formula & symmetry & theory & remark & formation energy referenced to the P4mm phases of RbTi₂CP and CsTi₂CP [meV/atom] \\
\hline
Ti₄RbCsC₂P₂ & #107 & PBE0 & doubtful: it includes the strain energy of another functional's geometry & 3.473 \\